## zirconium titanium niobium nitride ZrTi4NbN6 [P3m1]
r²SCAN results
enthalpy of formation: -1.8 eV atom⁻¹

## ordered VGe0.75Sn0.25 [R3m]
r2SCAN+SOC results
enthalpy of formation: 0.1 eV atom⁻¹

## calcium palladium telluride CaPdTe [F-43m]
PBEsol results
enthalpy of formation: -1.1 eV atom⁻¹

## ordered Cd0.4Mg0.6S0.4Te0.6 [R3m]
PBEsol results
enthalpy of formation: -0.8 eV atom⁻¹

## Mg2La2CuAgP4 [Cm]
WC results
remark: doubtful: it includes the strain energy of another functional's geometry
enthalpy of formation: -0.9 eV atom⁻¹

## ScAuGe [F-43m]
PBEsol results
enthalpy of formation: -0.8 eV atom⁻¹

## zirconium palladium antimonide Zr6PdSb [Pm-3]
r2SCAN-L results
remark: doubtful: it includes the strain energy of another functional's geometry
enthalpy of formation: -0.4 eV atom⁻¹

## CuAuS4Cl2 [C2]
vdW-DF3-opt2 results
enthalpy of formation: -0.3 eV atom⁻¹

## intermetallic La2AgCu3 [Pmm2]
WC results
remark: doubtful: it includes the strain energy of another functional's geometry
enthalpy of formation: -0.2 eV atom⁻¹

## lanthanum nickel phosphide LaNi2P2 [I4/mmm]
r²SCAN results
enthalpy of formation: -1.1 eV atom⁻¹

## intermetallic Li2Zn3Al [R-3m]
PET-MAD-S 1.6 (machine-learned potential) results
enthalpy of formation: -0.2 eV atom⁻¹

## ordered Hg0.5Zn0.5S0.25Se0.75 [R3m]
LDA results
enthalpy of formation: -0.4 eV atom⁻¹

## copper scandium aluminum oxide CuScAl4O8 [R3m]
HSE06 results
enthalpy of formation: -2.8 eV atom⁻¹

## LuNi4Sn [Cmmm]
PET-OMat-S (machine-learned potential) results
enthalpy of formation: -0.4 eV atom⁻¹

## TiCu3 [P4/mmm]
PBEsol results
enthalpy of formation: 0.0 eV atom⁻¹

## Ag2ZnSiS2Te2 [C2]
TM results
enthalpy of formation: -0.2 eV atom⁻¹

## intermetallic NaLi2Bi [Immm]
SevenNet-0 (machine-learned potential) results
enthalpy of formation: -0.5 eV atom⁻¹

## intermetallic Rh3Al [P4/mbm]
r²SCAN results
enthalpy of formation: -0.5 eV atom⁻¹

## Pb3TeO4I2 [Amm2]
MS-B86bl results
enthalpy of formation: -0.9 eV atom⁻¹

## ordered In0.5Ga0.5Se0.5Te0.5 [P3m1]
optB88-vdW results
enthalpy of formation: -0.5 eV atom⁻¹

## Sc3In2AlN6 [P2/m]
r²SCAN results
enthalpy of formation: -1.2 eV atom⁻¹

## intermetallic YNi2Ga [R-3m]
SevenNet-l3i5 (machine-learned potential) results
enthalpy of formation: -0.5 eV atom⁻¹

## InGa4BP6 [P3m1]
r²SCAN results
enthalpy of formation: -0.3 eV atom⁻¹

## TlPN2 [Fd-3m]
rVV10 results
enthalpy of formation: 0.0 eV atom⁻¹

## lithium silver aluminum telluride LiAgAl2Te4 [I-42m]
LDA results
remark: doubtful: it includes the strain energy of another functional's geometry
enthalpy of formation: -0.5 eV atom⁻¹

## ordered Cs0.5Rb0.5InBr3 [Cm]
r2SCAN+rVV10 results
remark: doubtful: it includes the strain energy of another functional's geometry
enthalpy of formation: -1.6 eV atom⁻¹

## intermetallic PdIn2 [R-3m]
OFR2 results
enthalpy of formation: -0.2 eV atom⁻¹

## intermetallic YSc3Pd4 [P4/mmm]
PBEsol results
enthalpy of formation: -0.9 eV atom⁻¹

## intermetallic HfTaAg [P4/nmm]
TM results
enthalpy of formation: 0.0 eV atom⁻¹

## Sn3Pb2Si3 [P3m1]
HSE06 results
enthalpy of formation: 0.3 eV atom⁻¹

## magnesium lead tin sulfide MgPb3SnS5 [R3m]
r2SCAN+SOC results
enthalpy of formation: -0.7 eV atom⁻¹

## intermetallic Ag4Al [C2/m]
HSE06 results
remark: doubtful: it includes the strain energy of another functional's geometry
enthalpy of formation: 0.0 eV atom⁻¹